| Crystal | Space group | Case | Theory | Remark | Result |
|---|---|---|---|---|---|
| Si(100)-(2×1), with one H on each dimer atom | - | tricarbonyl(trimethylenemethane)ruthenium adsorbed, 1.18 nm² cell | optB88-vdW//r2SCAN+rVV10 | not checked against measurements | molecular adsorption energy (negative if bound) -0.52 eV |
| free-standing GaS monolayer with an Ga adatom | - | - | dielectric-dependent range-separated hybrid r2SCAN | - | most stable charge with Fermi level in mid gap 1 e; highest stable charge 1 e; lowest stable charge -1 e |
| O-site Bi in free-standing BiOCl single layer | - | - | DFT-HSE06 | the same atoms are lower as another defect; not checked against measurements | formation energy when neutral (from solid Bi and O2 gas) 7.12 eV |
| bare (0001) face of ruthenium | - | reaction [C11H19O2]* + Ru(tmm)(CO)3 → [C11H19O2]Ru(tmm)(CO)2* + CO (Ru(tmm)(CO)3 = tricarbonyl(trimethylenemethane)ruthenium) at a full inhibitor layer of 2,2,6,6-tetramethyl-3,5-heptanedione (enol) (bound by Hthd → C11H19O2* + ½ H2; 1.9 per nm²), lateral cell area: 1.57 nm² | r2SCAN+rVV10 | an unconfirmed saddle | Bader charge of the reacting O atom at the transition state -1.21 e; Bader charge of the reacting Ru atom at the transition state 0.89 e; Bader charge of the reacting C atom at the transition state 1.14 e |
| w-Al$_{0.67}$Sc$_{0.33}$N:Y with Y at 8.33% of cation sites | - | +2% biaxially strained (0001) film, disorder represented by a single Al$_{28}$Sc$_{16}$Y$_{4}$N$_{48}$ SQS, concerted polarization flip through the flat-layered hexagonal structure | r2SCAN+rVV10 | - | volume per cation site (at the transition state) 22.34 Å³; c/a ratio (at the transition state) 1.321; calculated band gap (at the transition state) 1.48 eV |
| InGaZnO$_{4}$ in the amorphous state | - | In atom (with a share of the trapped electrons; neighbours O at 2.14, 2.19 and 2.25 Å; nearest metal In at 2.97 Å; 1.51 Å from the defect) at an O vacancy (charge 0; the missing O was bonded to 3 In and 1 Ga; nearest metals In at 1.5 Å, In at 2.1 Å, Ga at 2.5 Å, In at 2.8 Å and Ga at 3.5 Å) | DFT-r2SCAN | a learned potential made the glass | gain of s electrons in the atom's sphere (relative to the same atom without the defect) 0.26 |
| AlN(0001) surface with spectator H adatoms away from the reaction site | - | reaction GaH(g) + NH2* → NH(GaH2)* (insertion in a surface bond) at a surface Al atom, 3/4 ML H, with an H-terminated Al neighbour, 1.00 nm² supercell | transition-state theory on RPBE//r2SCAN+rVV10 | not checked against measurements; a lower path may exist; the surface rearranged as it relaxed | log10 of the rate of crossing the barrier in s⁻¹ (from the gas at 1 Torr, per free site, 1100 °C) -0.3; log10 of the rate of crossing the barrier in s⁻¹ (from the gas at 1 Torr, per free site, 1350 °C) 0.3; log10 of the rate of crossing the barrier in s⁻¹ (from the gas at 1 Torr, per free site, 1600 °C) 0.7; log10 of the rate constant of crossing the barrier in s⁻¹ (from the adsorbed state, 1100 °C) 3.6; log10 of the rate constant of crossing the barrier in s⁻¹ (from the adsorbed state, 1350 °C) 5.1; log10 of the rate constant of crossing the barrier in s⁻¹ (from the adsorbed state, 1600 °C) 6.3 |
| clean (100) surface of TiN | - | reaction Mo(PhEt)2 → C16H19Mo* + H* (by C-H scission, on the surface's metal atoms; Mo(PhEt)2 = bis(ethylbenzene)molybdenum) at a full inhibitor layer of pyridine (bound by pyridine → C5H4N* + ½ H2; 4.5 per nm²), less one molecule per cell,, 1.78 nm² periodic slab, gas held at 10 Pa | transition-state theory on rev-vdW-DF2//r2SCAN+rVV10 | not checked against measurements; an unconfirmed saddle; other bonds change too; with estimated vibrations | log10 of the reverse rate constant in s⁻¹ (250 °C) -0.6 |
| YNi4As2 | P42/mnm | r2SCAN structure | HSE06 + Boltzmann transport with a constant mean free path | the same calculation in r2SCAN missed its lab check | apparent carrier density from the size of the mean Hall coefficient at 295 K 1.95 ×10²² cm⁻³; Hall mobility at 295 K per nm of mean free path 2.02 cm²/(V s) |
| m-phase Hf$_{0.5}$Zr$_{0.5}$O$_{2}$ with P21/c symmetry | - | in-plane cell vectors of the polar phase's (001) plane scaled by +1% biaxial strain, own orientation of lowest energy, one special quasi-random Hf$_{16}$Zr$_{16}$O$_{64}$ cell | DFT-r2SCAN | not checked against measurements | energy relative to the polar Pca21 film -50.4 meV per formula unit |
| gaseous InCl2(dmae)⁻ | - | doublet, anion of: dichloro(2-dimethylaminoethoxo)indium | ωB97X-D3(BJ) | - | shortest In-Cl distance (center to ligand) 2.509 Å; longest In-Cl distance (center to ligand) 2.565 Å; In-O distance 2.123 Å; In-N distance 2.453 Å; Cl-In-Cl angle 111 degrees; smallest Cl-In-N angle 83 degrees |
| rock-salt tin antimonide | - | - | PBEsol + Boltzmann transport with electron-phonon scattering | the same calculation in r2SCAN missed its lab check; without dispersion, so weakly bound layers or chains may lie too far apart | phonon-limited resistivity at 295 K 9.20 μΩ cm; electron mean free path at 295 K, as ρλ over the phonon-limited resistivity 9.65 nm |
| bare (111) face of copper | - | reaction Ru(tmm)(CO)3 → Ru(CO)3* + tmm* (Ru(tmm)(CO)3 = tricarbonyl(trimethylenemethane)ruthenium) at a full inhibitor layer of butanethiol (bound by BuSH → C4H9S* + ½ H2; 6.1 per nm²), 1.48 nm² periodic slab, gas held at 10 Pa | transition-state theory on r2SCAN+rVV10 | not checked against measurements; a surface atom is drawn up, over an unknown barrier; from a constrained structure, not a true saddle; its electronic state is in doubt; with estimated vibrations | log10 of the prefactor of the reaction from the adsorbed state in s⁻¹ (250 °C) 13.3; log10 of the rate constant of the reaction from the adsorbed state in s⁻¹ (250 °C) -33.9 |
| 4H-SiC | P63mc | interstitial Mo, 4H polytype, neutral, averaged over directions | r2SCAN + T-matrix and Boltzmann transport | this method missed its lab check | threshold defect concentration (lowering the lattice thermal conductivity at 300 K by 10%) 2.4e+18 cm⁻³; threshold defect concentration (lowering the lattice thermal conductivity at 300 K by 50%) 3.6e+19 cm⁻³ |
| aqueous Ge-Ge hydrolysis in SiGe modeled as the GeH(SiH$_{3}$)$_{2}$-GeH$_{3}$ cluster | - | direct mechanism in pure water, no adduct, 3 extra explicit H2O | PBE0-D3(BJ)/SMD//B3LYP-D4 | this method missed its lab check; in ωB97M-V/SMD it lies below a neighboring minimum, so is no barrier from that side | Gibbs energy of the second transition state relative to the separated reactants (H transfer, 25 °C) 156.6 kJ/mol |
| single W_Al defect 4.7 Å beneath the Al-terminated (001) surface of θ-CuAl$_{2}$ | - | - | rev-vdW-DF2 | - | height of W above the clean surface's top atoms -4.73 Å; displacement of W from the lattice site 0.29 Å; distance from W to the nearest Al 2.57 Å; distance from W to the nearest Cu 2.69 Å; Bader charge of W -0.93 e; largest displacement of a host atom 0.22 Å |
| bare (110) face of tungsten | - | full inhibitor layer of tris(dimethylamino)(methyl)silane (bound by SiMe(NMe2)3 → SiC5H15N2* + C2H6N*), 1.48 nm² periodic slab, molecular surface concentration 1.3 nm⁻² | r2SCAN+rVV10 | this method missed its lab check on layers' densities and losses | mean reaction energy per molecule -3.28 eV; reaction energy of putting back the most weakly held molecule -2.68 eV |
| third transition state in the aqueous cleavage of the Ge-O bond of Ge(GeH3)3-OH (a cluster model of germanium) by HF2⁻ | - | 3 further explicit waters, etchant at 1 mol/L, associative path; at this point: Ge-O breaks and 2 H transfers | B3LYP-D4/C-PCM | - | Ge-O distance (bond to the leaving group) 2.125 Å; magnitude of the imaginary frequency 674 cm-1 |
| 4-atom Sn cluster on the Mo(110) surface | - | unreacted on the surface | r2SCAN+rVV10 | this method missed its lab check | energy of the heaped or upright form less the flat-lying form 1.51 eV |
| bare Pnma-NiSi(010) (shortest cell edge along b) | - | surface Ni atom (bonded to 4 Si, and to P of the adsorbate; 0.2 Å above the adsorbate-free surface's top heavy atom) beside intact adsorbed PH3, adsorbed at an areal density of 0.89/nm² | RPBE ΔSCF on r2SCAN+rVV10 geometries | its lab check passed, but had no case like this; the thin slab distorts; the surface is metastable, as it has a lower form; its calibration, in a metal, may not carry over; at best metastable, as a reacted form is lower | core-level Ni 2p3/2 binding energy (from the Fermi level, calibrated to one measured line) 853.30 eV |
| hexagonal close-packed titanium | - | single-crystalline, (0001) top surface, I ∥ [11$\bar{2}$0], specularity parameter p = 0 at all surfaces | PBEsol + a Boltzmann size-effect model | the lattice has imaginary phonons at 295 K in one or more functionals | thin-film resistivity at 295 K (5 nm thick) 61.8 μΩ cm; thin-film resistivity at 295 K (10 nm thick) 55.0 μΩ cm; thin-film resistivity at 295 K (20 nm thick) 51.8 μΩ cm |
| Ga$_{2}$O$_{3}$ in the amorphous state | - | Ga atom (bonded to 5 O at 1.83 to 2.19 Å), pristine structure from quench run 3 | LAK on r2SCAN geometries | such values missed their lab check; a learned potential made the glass | quadrupole coupling C_Q of ⁷¹Ga 17.6 MHz |
| HfO$_{2}$ (polar orthorhombic Pca2₁) doped with Al on 6.25% of the cation sublattice and charge-balanced by vacancies on 1.56% of O sites | - | (111) film, 0% biaxial strain, one Hf$_{30}$Al$_{2}$O$_{63}$ SQS, lowest-barrier unconstrained switching path found, 32 f.u. | DFT (LDA) | not checked against measurements | switching barrier 44.7 meV per formula unit |
| NbF$_{3}$* → NbF$_{2}$* + F* on the Si-terminated NbSi$_{2}$(10$\bar{1}$2) surface | - | - | optB88-vdW//rev-vdW-DF2 | this method puts whole depositions too far uphill; the surface itself rearranges | reaction energy (each species adsorbed separately) -0.13 eV |